crystal & symmetry & case & functional & remark & result \\
\hline
α-quartz SiO2 & P3221 & Cu on Si's site, charge -1, spin 1, about C2 symmetry, nucleus: Si with 4 O at 1.58 to 1.63 Å, 3.14 Å from the atom with the most spin, mean of 2 alike & DD-PBE0 on HSE06 geometries & - & net spin on the atom (in its Voronoi cell) 0.004 electrons \\
a-InGaZnO$_{4}$ & - & O atom (bonded to 1 In, 1 Ga and 1 Zn; 3.41 Å from the defect) at an O vacancy (charge 0; the missing O was bonded to 1 In, 1 Ga and 1 Zn; nearest metals Zn at 1.7 Å, Ga at 1.7 Å, In at 2.5 Å, Ga at 2.6 Å and In at 2.9 Å) & LAK on r2SCAN geometries & such values missed their lab check; a learned potential made the glass; includes a lasting rearrangement of the glass & quadrupole coupling C_Q of ¹⁷O -2.49 MHz \\
baddeleyite-type hafnia & - & As atom occupying a Hf lattice site & r2SCAN with HSE06 band edges & the host's gap may be too narrow; this method missed its lab check & transition level above valence band (+1/-1) 2.18 eV; transition level below conduction band (+1/-1) 3.51 eV \\
elementary step CH$_{3}$NC(CH$_{3}$)NCH$_{2}$* + * → CH$_{3}$NC(CH$_{3}$)NCH* + H* on Ru(10-11) & - & - & RPBE//rev-vdW-DF2 & - & activation barrier from the adsorbed reactant 0.25 eV; energy of the transition state relative to the gas-phase reactant -1.85 eV \\
reaction Mo((CH3)3CN)2(N(CH3)2)2* → Mo(CH3C(CH2)(CH3)N)((CH3)3CN)(N(CH3)2)2* + H* on Mo(110) precovered with 9.1 NH per nm² & - & surface cell area 1.75 nm² & optB88-vdW//rev-vdW-DF2 & the same calculation in rev-vdW-DF2 missed its lab check on clean surfaces' barriers; the layer rearranges into a higher form than its reference, and a lower one may exist; getting through the layer probably has a higher barrier & energy of the transition state relative to the gas-phase reactant -0.57 eV \\
non-crystalline Si$_{3}$N$_{4}$ functionalized with NH$_{2}$ at 4.3 groups/nm² and NH at 4.3 groups/nm² & - & reacted butanal (inserted into a surface Si-N bond), surface coverage 0.86 nm⁻² & r2SCAN on r2SCAN+rVV10 geometries & one small patch, and a learned potential made the glass; the surface is metastable, as it has a lower form; other products may be lower & shift of the vacuum level by the adsorbate (relative to the adsorbate-free surface) 0.18 eV \\
O-vacancy defect in an a-In-Ga-O film composition of In:Ga = 1:1 (atomic) & - & structure 8, 180 atoms per cell, E$_{F}$ = E$_{C}$, μ = ½E(O$_{2}$) & r2SCAN meta-GGA & a learned potential made the glass; not checked against measurements; corrected for the glass's own relaxation & formation energy at the most stable site (charge +2) 1.72 eV \\
wurtzite zinc(II) oxide & - & Ag atom occupying a Zn lattice site, overall spin moment 1 μB when the defect charge is 0, 0 μB when it is -1 & r2SCAN meta-GGA & from an extrapolated curve; such values missed their lab check & relaxation energy (charge 0, from the geometry of charge -1) 0.45 eV; Huang Rhys factor (charge 0, from the geometry of charge -1) 20 \\
c-silicon & - & substitutional Re, charge 0, spin 1/2, about D2d symmetry, nucleus: Si with 3 Si at 2.36 to 2.37 Å and 1 Re at 2.37 Å, 2.37 Å from the atom with the most spin, mean of 4 alike & PBEsol on HSE06 geometries & another electronic state than HSE06's; not a gapped ground state in this method & net spin on the atom (in its Voronoi cell) 0.002 electrons \\
a-Ga$_{2}$O$_{3}$ & - & Ga atom (neighbours O at 1.83, 1.85 and 1.93 Å; nearest metal Ga at 3.07 Å; 1.91 Å from the defect) with the most spin in its sphere at an O vacancy (charge +1; the missing O was bonded to 3 Ga; nearest metals Ga at 1.9 Å, Ga at 2.3 Å, Ga at 2.5 Å, Ga at 2.7 Å and Ga at 2.9 Å) & r2SCAN meta-GGA & not checked against measurements; a learned potential made the glass; the structure isn't a minimum in HSE06; this method's Ga and In couplings were 30 to 70% too small in two measured radicals; the isotropic part lacks core polarization; this form is never the stable one in HSE06 & isotropic ⁶⁹Ga hyperfine coupling 2864 MHz; principal ⁶⁹Ga hyperfine value (smallest in size) 2796 MHz; principal ⁶⁹Ga hyperfine value (middle in size) 2797 MHz; principal ⁶⁹Ga hyperfine value (largest in size) 3000 MHz \\
the reaction OH* → H* + O* on Co/Si-terminated CoSi(100) precovered with 15.4 Si per nm² & - & 1.17 nm² cell & rev-vdW-DF2 & not checked against measurements; the surface itself rearranges; the layer rearranges into a higher form than its reference, and a lower one may exist & reaction energy (each species adsorbed separately) -0.58 eV \\
elementary step CHCHCHO* + * → CHCHCH* + O* on Cu(111) & - & - & harmonic transition-state theory on RPBE//rev-vdW-DF2 & - & log10 of the forward rate constant in s⁻¹ (200 °C) -6.5; log10 of the forward rate constant in s⁻¹ (300 °C) -3.2; log10 of the forward rate constant in s⁻¹ (400 °C) -0.9; log10 of the backward rate constant in s⁻¹ (300 °C, per site at unit coverages) 5.9 \\